[transition-state theory on rev-vdW-DF2//r²SCAN+rVV10 (no better than guessing on published processes)] bare TiN(100) versus amorphous SiO2 with 4.1 OH per nm², initial uptake of (2,4-dimethylpentadienyl)(ethylcyclopentadienyl)ruthenium after the inhibitor acetylacetone (enol) (100 Pa; a full layer wherever it stays), precursor at 10 Pa (remark: this method missed its lab check on sticking probabilities; first steps on ideal surfaces, not a film's selectivity; one patch of a glass that a learned potential made; the limits are for a further step that takes 1 s or no time; the slab has a lower form; this approach missed its lab check on selectivity; uptake on SiO2 is rough; uptake on TiN(100) is rough): lower limit of log10(uptake rate on TiN(100) / uptake rate on SiO2) at 150 °C = -67.5, upper bound on log10(r_TiN(100)/r_SiO2) at 150 °C = -58.1